Simulation summary

## SiHCH2CHCH2 adsorbed on the Co/Si-terminated CoSi(100) surface
optB88-vdW//rev-vdW-DF2 results
remark: the same calculation in rev-vdW-DF2 missed its lab check
formation energy taking CH4(g), SiH4(g) and H2(g) as reference states: 1.24 eV

## fluorine interstitial defect in a-In-Zn-O, In/Zn = 1/3, site of a threefold-coordinated fluoride anion at charge -1, F bound to Zn at 2.00 Å and In at 2.36 and 2.47 Å, EF at the bottom of the conduction band, with respect to ½F2
HSE06 results
remark: a learned potential made the glass; not checked against measurements; one site in one model
charged-state formation energy (q = -1): -2.81 eV

## Al(CH3CH(CH2)CH3)2Cp(ads) on aluminum/cobalt-terminated CoAl(110)
RPBE//rev-vdW-DF2 results
remark: the same calculation in rev-vdW-DF2 missed its lab check
formation energy relative to gas-phase Al(CH3CH(CH2)CH3)2Cp: -0.39 eV
formation energy relative to Al(s), CH4(g) and H2(g): 12.47 eV

## CH3C(N)N adsorbed on the Cu (111) facet
RPBE//rev-vdW-DF2 results
remark: the same calculation in rev-vdW-DF2 missed its lab check
formation energy taking CH4(g), NH3(g) and H2(g) as reference states: 5.54 eV

## ring-C6 adsorbed on Al-terminated γ-TiAl(110), ring-C6: a ring of bare carbon atoms
rev-vdW-DF2 results
remark: this method missed its lab check; the surface itself rearranges
energy of formation from CH4(g) and H2(g): 9.69 eV

## interfacial O vacancy in the SiO2/Si(001) model 3, 5.6 Å into a-SiO2 from interface 1, 2 Si neighbors (EF = E_VBM of Si, μ set by O2 molecules)
r²SCAN results
remark: one site in one model; not checked against measurements
ΔHf (q = +2): 8.17 eV
ΔHf (q = 0): 5.99 eV

## Hf(NH)Br adsorbed on Hf/N-terminated HfN(100)
r2SCAN+rVV10//rev-vdW-DF2 results
remark: the same calculation in rev-vdW-DF2 missed its lab check; the program warned about an electronic state
reaction energy to form it from solid hafnium and gaseous HBr, NH3 and H2: -3.80 eV

## interstitial H in amorphous In-Ga-Zn-O with an In:Ga:Zn atomic ratio of 1:2:1, mean over 3 sites with 1 In around the site, Fermi level at the conduction band minimum, against ½H2
HSE06 results
remark: a learned potential made the glass; not checked against measurements
E_f (q = -1, hydride only at q = -1): 0.76 eV